| crystal | space group | case | theory | remark | result |
|---|---|---|---|---|---|
| Sc2Ni6B | Fm-3m | aluminum substituting for boron (Al_B), 1/4 substitution | DFT (PBEsol) | doubtful: the average over energy may be far from the value at the Fermi level itself, and can even change the other way | N(E) within ~0.4 eV of EF 0.515 states/eV per atom |
| bixbyite In2O3 | Ia-3 | Ni substituting for In (site 1 of 2), 1 in 16 | vdW-DF-cx | - | net μ_spin per cell 1 μB; largest local spin magnetic moment μ_spin 0.775 μB |
| Mg2Zn2SnSiO8 | C2/m | - | DFT (PBEsol) | - | energy relative to the composition-weighted average of MgZnSnO4 and MgZnSiO4 in their Imma forms 22.37 meV/atom |
| L10 AuCu | P4/mmm | zinc substituting for copper (Zn_Cu), 1/16 substitution | HSE06 hybrid DFT | - | ΔE_sub -0.35 eV |
| Ga3Al4P6As | Cm | indium substituting for gallium (In_Ga) (site 1 of 3), 1/9 substitution | r²SCAN+rVV10 | - | ΔE_sub 0.39 eV |
| ordered HfS1.4Se0.6 | Cm | freestanding sheet, thickness 1 layer | HSE06+D3(BJ) | doubtful: it includes the strain energy of another functional's geometry | formation energy from the elements -1.63 eV/atom |
| BaPdNiZn | R3m | - | r2SCAN meta-GGA | - | cell length a 4.344 angstrom; cell length c 16.37 angstrom |
| PdAuSn6Sb2 | C2 | (100) surface, 11.6 Å film | HSE06 hybrid DFT | doubtful: the cells may differ in a second way, such as a distortion that only some of them made, so their differences needn't come from the stated change | vacuum work function 4.17 eV |
| V3Ni | Pm-3n | Bi substituting for V, 1 in 24 | DFT-LDA | - | N(E) within ~0.4 eV of EF 1.275 states/eV per atom |
| K3PtH5 | P4/mbm | iron substituting for platinum (Fe_Pt), 1/4 substitution | DFT-LDA | doubtful | computed largest gap near EF 1.055 eV |
| Al2TeSe4 | I4/m | - | r2SCAN meta-GGA | - | computed energy gap 1.71 eV |
| Hf2MoPtSi2 | Pmn21 | - | r2SCAN meta-GGA | - | cell length a 3.722 angstrom; b-axis lattice constant 6.738 angstrom; cell length c 7.818 angstrom; theoretical density 11.93 g/cm3; mean nearest-neighbour (NN) spacing 2.563 angstrom; minimum interatomic distance 2.448 angstrom |
| LaY5Bi6 | C2/m | tellurium substituting for bismuth (Te_Bi) (site 2 of 2), 1/18 substitution | PET-OMat-S (machine-learned potential) | - | ΔE_sub -1.23 eV |
| BiSb2GaTe6 | P1 | - | BEEF-vdW | doubtful: the cell's symmetry or starting geometry may have kept it from a lower structure | N(E) within ~0.4 eV of EF 0.282 states/eV per atom |
| MgTi3Co4 | R-3m | ruthenium substituting for cobalt (Ru_Co) (next to 6 Co, 1 Mg and 7 Ti), 1/16 substitution | r2SCAN meta-GGA | doubtful | ΔE_sub -0.56 eV |
| La5YAs6 | C2/m | neutral arsenic monovacancy (V_As) (site 2 of 2), 36-atom host supercell, chemical potentials taken from the elemental phases | DFT (PBEsol) | - | E_form 3.12 eV |
| Au2Ag3(001) surface | C2/m | t_film = 13.6 Å | r2SCAN meta-GGA | - | vacuum work function 4.22 eV |
| MgMnZn6 | Amm2 | - | HSE06 hybrid DFT | - | N(E) within ~0.2 eV of EF 0.260 states/eV per atom; spin polarization P close to the Fermi level -19.65 %; largest local spin magnetic moment μ_spin 3.971 μB |
| ordered HgSe0.25Te0.75 | Pmn21 | phosphorus substituting for selenium (P_Se), 1/4 substitution | DFT-LDA | doubtful: it includes the strain energy of another functional's geometry | ΔE_sub 0.94 eV |
| GdCuO2(11-20) surface | R-3m | t_film = 7.2 Å | DFT (PBEsol) | - | largest local spin magnetic moment μ_spin 6.820 μB |
| TaMo3Se6Te2 | P1 | - | DFT-LDA | - | N(E) within ~0.4 eV of EF 0.383 states/eV per atom |
| CrCo4 | I4/m | (001) surface, 6.9 Å film | DFT (PBEsol) | doubtful | mean nearest-neighbour (NN) spacing 2.370 angstrom; film thickness measured between the outermost atomic centers 5.156 angstrom; minimum interatomic distance 2.363 angstrom |
| Sr2CuOsO6 | I4/m | (100) surface, 5.3 Å film | DFT-LDA | - | N(E) within ~0.2 eV of EF 0.461 states/eV per atom; largest local spin magnetic moment μ_spin 0.000 μB |
| MgMn2Te4 | I41/amd | neutral manganese-on-magnesium antisite (Mn_Mg), 28-atom host supercell, chemical potentials taken from the elemental phases | r2SCAN meta-GGA | - | E_form 0.71 eV |